Simulation summary

According to PET-OMat-S (machine-learned potential), ScRhH6 (R-3m) has an atomic volume of 7.4 Å³/atom.
According to MACE-MPA-0 (machine-learned potential), B20 PtAl (P213) (uniaxially strained by +1.2% along [111]) has a strain energy Es of 1.168 meV atom⁻¹ and a uniaxial tensile stress (negative in compression) of 2.095 GPa.
According to HSE06 hybrid DFT, MgCdSe2 (P-4m2) has a computed electronic band gap of 2.47 eV.
According to r2SCAN meta-GGA, HfNb2O4 (I41/amd) has a density of states within about 0.4 eV of the Fermi energy of 0.287 states/eV per atom.
According to WC, GaSbO4 (F-43m) has a computed electronic band gap of 1.21 eV.
According to HSE06 hybrid DFT, Li2MgIn (Fm-3m) has an atomic volume of 18.6 Å³/atom.
At the HSE06 hybrid DFT level, CrRh2 (Cmcm) shows a density of states within about 0.2 eV of the Fermi energy of 0.629 states/eV per atom.
According to HSE06 hybrid DFT, BaAu2Si2 (I4/mmm) has a heat of formation of -0.43 eV per atom.